formula, symmetry, theory, result
EuLu2F8, C2/m, r²SCAN, electric field gradient Vzz at Eu 7.22 ×10²¹ V/m²; η of the EFG at Eu 0.33; Eu quadrupolar coupling constant CQ (absolute value) 158 MHz; highest Eu NQR frequency 46.3 MHz; electric field gradient Vzz at Lu 10.4 ×10²¹ V/m²; η of the EFG at Lu 0.03
Li2CeMgSe4, "P2/m, no. 10", r²SCAN, electric field gradient Vzz at Ce -5.62 ×10²¹ V/m²; η of the EFG at Ce 0.59; electric field gradient Vzz at Mg -0.21 ×10²¹ V/m²; η of the EFG at Mg 0.83; Mg quadrupolar coupling constant CQ (absolute value) 1.02 MHz; highest Mg NQR frequency 0.276 MHz